The (10-10) surface of Mn2ZnC (P63/mmc) (7.3 Å film) was studied in HSE, where its net spin moment equals 1.7 μB/atom. Within DFT-LDA, a TlCrVI6(11-20) slab (P312) (d_slab = 3.5 Å) is found to have a net spin moment of 0.7 μB/atom. a PtCoGe(11-20) slab (P3m1) (d_slab = 4.0 Å) was studied in HSE, where its net spin moment equals 0.7 μB/atom. Within HSE, CsPrS2 (R-3m) is found to have a net spin moment of 0.5 μB/atom. Ba2ZrMnO6 (Fm-3m) was studied in LDA+U (remark: not the ground state), where its net spin moment equals 0.3 μB/atom. Within r²SCAN, HfVBi (I4/mmm) is found to have a net spin moment of 0.3 μB/atom. Within HSE, a Ca3FeN3(001) slab (Cmcm) (d_slab = 7.4 Å) is found to have a net spin moment of 0.4 μB/atom. The (110) surface of Co2CuAl3 (P4/mmm) (4.0 Å film) was studied in HSE, where its net spin moment equals 0.5 μB/atom. a Co2PtNi8(001) slab (C2/m) (d_slab = 10.7 Å) was studied in r²SCAN, where its net spin moment equals 0.9 μB/atom. Within GAM, a TiRhCoSn(110) slab (F-43m) (d_slab = 4.4 Å) (remark: not the ground state) is found to have a net spin moment of 0.0 μB/atom. Within r²SCAN, Rb2CrCl4 (I4/mmm) is found to have a net spin moment of 0.6 μB/atom. Within r²SCAN, the (001) surface of cotunnite-type MnF2 (Pnma) (3.4 Å film) (remark: not the ground state) is found to have a net spin moment of 1.7 μB/atom. a MnFe4PtNi4(110) slab (P4mm) (d_slab = 7.2 Å) was studied in GGA-PBEsol, where its net spin moment equals 1.8 μB/atom. Within GGA-PBEsol, a CrPd8(100) slab (I4/mmm) (d_slab = 8.2 Å) (remark: not the ground state) is found to have a net spin moment of 0.3 μB/atom. Within r²SCAN, a Fe2GeO5(001) slab (Cmcm) (d_slab = 9.4 Å) is found to have a net spin moment of 1.0 μB/atom. an Ag2MnCr2S6(010) slab (C2/m) (d_slab = 15.4 Å) was studied in HISS, where its net spin moment equals 0.8 μB/atom. Within PBEsol+SOC, a PuRu(110) slab (Pm-3m) (d_slab = 7.0 Å) (remark: doubtful) is found to have a net spin moment of 1.9 μB/atom. Within rVV10, a nanosheet of MnSnSe4 (C2/m) (number of layers: 1) is found to have a net spin moment of 0.5 μB/atom. A (110)-oriented film of Pt3Cu (approximately 10 Å thick, {100} in cubic notation, with nickel replacing the outermost platinum) was studied in GGA-PBEsol, where its net spin moment equals 0.3 μB/atom. Within DFT-LDA, a sheet of orthorhombic CuGeO3 (Pmma) (1 layer) (remark: not the ground state) is found to have a net spin moment of 0.0 μB/atom. a La2ScTiO6(010) slab (P2_1/c) (d_slab = 11.3 Å) was studied in HSEsol, where its net spin moment equals 0.1 μB/atom. Within r²SCAN, a Rh2NiGe(110) slab (Fm-3m) (d_slab = 8.3 Å) is found to have a net spin moment of 0.4 μB/atom. Sm2O2S (P-3m1) was studied in r²SCAN, where its net spin moment equals 2.0 μB/atom. Within r²SCAN, a Mn2Co3Si(010) slab (Cmmm) (d_slab = 6.0 Å) is found to have a net spin moment of 1.8 μB/atom.